Calculated properties

formula & symmetry & case & method & density of states within about 0.2 eV of the Fermi level [states/eV per atom] \\
\hline
NiAs-type titanium(II) selenide(11-20) slab & P6_3/mmc, no. 194 & 6.7 Å film & GGA-PBEsol & 0.756 \\
WCoNi2Si5(11-20) slab & P3m1, no. 156 & 7.5 Å film & GGA-PBEsol & 0.492 \\